Computed values

Ti$_{3}$Fe$_{2}$Ga$_{3}$(10$\bar{1}$0) surface in P$\bar{6}$2m, a half-occupied layer of TiGa termination above Ga by r²SCAN -> local magnetic moment of the topmost Ti atoms 0.63 μB
Gd2NCl3 in Pbcn, (010) surface, ending in 0.5 Cl (out of NCl) over Gd, Cl, NCl0.5 (out of NCl) and Cl by r²SCAN -> local magnetic moment of the topmost Gd atoms 6.83 μB
ZnCoF$_{6}$(01$\bar{1}$2) surface in R$\bar{3}$, F termination above 2 F by r2SCAN+U -> local magnetic moment of the topmost Co atoms 0.83 μB
MnFe$_{4}$SiB$_{2}$(101) surface in I4/mcm, a half-occupied layer of Si termination above Fe by r²SCAN -> local magnetic moment of the topmost Fe atoms 2.71 μB, local magnetic moment of the topmost Mn atoms 3.23 μB
KCrV2O7 in P2/c, (100) surface, ending in half a plane of K over O by r2SCAN+U -> local magnetic moment of the topmost Cr atoms 2.37 μB
Gd$_{2}$ZrO$_{5}$(110) surface in Cmcm, 2 O termination above O by r²SCAN -> local magnetic moment of the topmost Gd atoms 6.81 μB
EuC2 in I4/mmm, (110) surface, ending in EuC2 over EuC2 by r²SCAN -> local magnetic moment of the topmost Eu atoms 6.61 μB
ZnMn2O4 in I41/amd, (001) surface, ending in half a plane of Zn over Mn2O4 by r2SCAN+U -> local magnetic moment of the topmost Mn atoms 3.23 μB
La$_{3}$Ti$_{2}$O$_{7}$(101) surface in I4/mmm, a half-occupied layer of La termination above O, La and O by r²SCAN -> local magnetic moment of the topmost Ti atoms 0.72 μB
Ca$_{2}$CrVO$_{7}$(010) surface in Cm, Ca termination above 2 O by r2SCAN+U -> local magnetic moment of the topmost Cr atoms 0.74 μB
NiPt$_{5}$(100) surface in P4/mmm, a half-occupied layer of NiPt$_{2}$ termination above 3 Pt by r²SCAN -> local magnetic moment of the topmost Pt atoms 0.09 μB, local magnetic moment of the topmost Ni atoms 1.15 μB
K$_{3}$Mn$_{2}$O$_{8}$(10$\bar{1}$1) surface in R$\bar{3}$m, a half-occupied layer of K termination above K and O by r²SCAN -> local magnetic moment of the topmost Mn atoms 0.35 μB